Within HSE, a regular silicon-silicon bond close to the Si(001)/nitrided SiO2 interface (1.2 Å into the Si from interface 1, total charge 0, reaction: Si-Si + NH3 → Si-NH2 + H-Si) (remark: one path at one site in one model; not checked against measurements) is found to have a forward activation energy of 2.14 eV, a reverse barrier of 1.42 eV and an energy difference between final and initial states, E_f − E_i of 0.71 eV.

an O vacancy near the interface of amorphous HfO2 on amorphous InGa3Zn2O8 (2.6 Å into the amorphous InGa3Zn2O8 from interface 2, total charge +2, reaction: H in the O vacancy + H on a nearby anion → the vacancy + H2) was studied in HSE (remark: one path at one site in one model; the reactants have a lower arrangement; not checked against measurements), where its forward activation energy equals 0.58 eV and its energy difference between final and initial states, E_f − E_i equals 0.37 eV.

a Si dangling bond back-bonded to three C atoms near the interface of SiO2 on the polar (0001) and (000-1) faces of 4H-SiC (0.8 Å into the 4H-SiC from interface 1, the Si face, (0001), of 4H-SiC against SiO2, total charge +1, reaction: Si-H + H in a bond of the channel → bare Si + H2) was studied in HSE (remark: one path at one site in one model; the H2 is bound to the site; an end point may not be fully relaxed; this method missed its lab check), where its forward activation energy equals 0.52 eV, its reverse barrier equals 0.92 eV and its energy difference between final and initial states, E_f − E_i equals -0.40 eV.

a trivalent silicon center bonded to one Si and two O atoms near the interface in SiO2-covered Si0.75Ge0.25(110) strained to match Si (1.4 Å into the amorphous SiO2 from interface 1, total charge 0, reaction: Si-H → bare Si + H on a nearby anion) was studied in HSE (remark: one path at one site in one model; this method missed its lab check), where its forward activation energy equals 3.43 eV, its reverse barrier equals 0.95 eV and its energy difference between final and initial states, E_f − E_i equals 2.48 eV.

Within r²SCAN, vacant O site near the boundary between non-crystalline Al2O3 and non-crystalline InGaZnO4 (6.6 Å into the amorphous InGaZnO4 from interface 2, total charge +1, reaction: H in the O vacancy → the vacancy + H on a nearby anion) (remark: one path at one site in one model; not checked against measurements) is found to have a forward activation energy of 1.54 eV, a reverse barrier of 1.35 eV and an energy difference between final and initial states, E_f − E_i of 0.19 eV.

a Ga dangling bond (backed by two As and one O) near the interface of Al2O3 on cation-terminated In0.5Ga0.5As(001) (0.5 Å into the In0.5Ga0.5As from interface 2, the lower cation-terminated (001) face of In0.5Ga0.5As against Al2O3, total charge 0, reaction: Ga-H → H in one of that atom's back bonds) was studied in r²SCAN (remark: one path at one site in one model; the bonds that change differ from those named; not checked against measurements), where its forward activation energy equals 1.59 eV, its reverse barrier equals 0.91 eV and its energy difference between final and initial states, E_f − E_i equals 0.68 eV.

Within r²SCAN, an O vacancy near the interface of amorphous Al2O3 on amorphous InGa3Zn2O8 (1.3 Å into the amorphous Al2O3 from interface 2, total charge +1, reaction: H in the O vacancy → the vacancy + H on a nearby anion) (remark: one path at one site in one model; not checked against measurements) is found to have a forward activation energy of 1.92 eV, a reverse barrier of 0.77 eV and an energy difference between final and initial states, E_f − E_i of 1.15 eV.

Within r²SCAN, a gallium dangling bond back-bonded to three nitrogen atoms near the interface of Al2SiO5 with the (0001) surface of GaN (0.9 Å into the GaN from interface 1, the Ga face, (0001), of GaN against Al2SiO5, total charge 0, reaction: Ga• + H2 → Ga-H + H) (remark: one path at one site in one model; the released atom ends up bonded, not free; not checked against measurements) is found to have a forward activation energy of 0.61 eV.